{"compound": "Nb2PS", "space_group": "Pmm2, #25", "method": "r2SCAN", "bulk elastic modulus [GPa]": 190}
{"compound": "Cu2Ti2Zr2O", "space_group": "I4/mmm, #139", "method": "r2SCAN", "bulk elastic modulus [GPa]": 149}
{"compound": "LuB3", "space_group": "Pmma, #51", "method": "r2SCAN", "bulk elastic modulus [GPa]": 186}
{"compound": "SnMg2O4", "space_group": "P4_122, #91", "method": "r2SCAN", "bulk elastic modulus [GPa]": 147}